| crystal | symmetry | system | method | result | measured |
|---|---|---|---|---|---|
| SnHg2Dy5 | I4/mcm | (001) surface | r2SCAN | specific surface energy 1.08 J/m2 | - |
| AgHg2BS4 | Pmn21 | - | r²SCAN+rVV10 | theoretical density 6.57 g/cm3; formation energy with respect to competing phases 22 meV/atom; cohesive energy (E_coh) 3.19 eV/atom | - |
| Mo5GdO8 | P2_1/c | (010) surface | r2SCAN | specific surface energy 1.48 J/m2 | - |
| tetragonal Mo5Si3 | I4/mcm | (211) surface | PBEsol | specific surface energy 2.71 J/m2 | - |
| Sr3Ta4O12F2 | R-3m | - | HSE06 | total magnetic moment per atom 0.00 Bohr magnetons per atom | - |
| ceria (CeO2) | - | - | r2SCAN | total magnetic moment per atom 0.00 Bohr magnetons per atom | - |
| MgAg2GeS4 | I-4 | (110) surface | RPBE | H adsorption energy (RPBE) 0.59 eV | - |
| In2IrLi | Fm-3m | - | r2SCAN | total magnetic moment per atom 0.00 Bohr magnetons per atom | - |
| anti-K2NiF4-type Ca4As2O | - | - | r²SCAN+rVV10 | theoretical density 3.47 g/cm3; formation energy with respect to competing phases -54 meV/atom; cohesive energy (E_coh) 4.53 eV/atom | - |
| karrooite (Ti2MgO5) | - | - | r²SCAN's bands and phonons, by Fröhlich's formula | Fröhlich coupling constant α of the more strongly coupled carrier (r2SCAN phonons) 3.4 | - |
| BiMg2O2(AsO4) | Cmcm | (130) surface | r²SCAN+rVV10 | E_vac − E_VBM 5.69 eV | - |
| Ni5P4O16 | P-1 | (1-10) surface | r2SCAN | work function Φ 7.30 eV | - |
| Zn4Hf | Imma | - | r2SCAN | calculated band gap 0.00 eV | - |
| 1T-NbS2 | - | (0001) surface | the study of adsorption in HSE06+D4 (starting from r²SCAN's structures) | hydrogen adsorption energy E_ads at the HSE06-D4 level -0.04 eV | - |
| Co7Fe3 | P4/mmm | - | r2SCAN | highest magnetic moment on any atom 2.99 Bohr magnetons; magnetic polarization J 2.25 T; absolute value of the spin polarization at E_F 66 %; E(lowest non-FM order) − E(FM) 137 meV per magnetic atom | Co7Fe3 (Im-3m): saturation magnetisation = 1.933 T (298 K) |
| In4As3P | Pmm2 | interstitial Co | the study of a defect (r²SCAN+rVV10, against HSE06's band edges) | defect formation energy E_f (E_F at midgap, most favorable chemical potentials) 1.89 eV; formation energy of the interstitial with the Fermi level at midgap, referenced to the pure element 1.54 eV | - |